Computed values

| crystal | symmetry | functional | remark | ΔEf [eV atom⁻¹] |
|---|---|---|---|---|
| ZrTiSi2 | Pm | AM05 | doubtful: it includes the strain energy of another functional's geometry | -0.95 |
| In3AlGa2Zn3O12 | Cm | PW91 | doubtful: it includes the strain energy of another functional's geometry | -1.78 |
| ordered Mg0.2Zn0.2Cd0.6O | Cm | GGA-PBEsol | - | -1.43 |
| Cu2CdSnTe2S2 | Fmm2 | PET-OMAD-S (machine-learned potential) | - | -0.26 |